Calculated properties

* tetragonal Pd4Zn2GaSn in P4/mmm, neutral point defect Pd(Zn) (14-fold site), 32-atom cell, from the pure elements: r²SCAN+SOC formation energy E_f -0.45 eV
* tetragonal Au3Ag2 in P4/m, neutral point defect Ag(Au) (next to 8 Ag and 4 Au), 30-atom cell, Au-rich: rSCAN (remark: doubtful: it includes the strain energy of another functional's geometry) formation energy E_f 0.24 eV
* Pt12AgZn3 in P4/mmm, neutral Pt vacancy (site 3 of 5), 32-atom cell, from the pure elements: r²SCAN+rVV10 formation energy E_f 1.44 eV
* monoclinic Hg6SeTe5 in Pm, neutral point defect Vac(Te) (site 1 of 5), 24-atom cell, from the pure elements: PET-MAD-S 1.6 (machine-learned potential) formation energy E_f 1.41 eV
* monoclinic CaInO2Cl in C2/m, neutral point defect Vac(In), 30-atom cell, from the pure elements: optB86b-vdW (remark: doubtful: it includes the strain energy of another functional's geometry) formation energy E_f 8.44 eV
* monoclinic Ta2Nb9 in C2/m, neutral point defect Vac(Nb) (site 4 of 5), 33-atom cell, Nb-rich: DFT-r2SCAN formation energy E_f 3.00 eV
* tetragonal TaNb4Cu4Si4 in I4/m, neutral point defect Vac(Si), 26-atom cell, from the pure elements: DFT-r2SCAN formation energy E_f 3.68 eV
* rhombohedral Sc4HfN4 in R-3m, neutral point defect Vac(Hf), 36-atom cell, from the pure elements: r²SCAN+SOC (remark: doubtful: it includes the strain energy of another functional's geometry) formation energy E_f 3.95 eV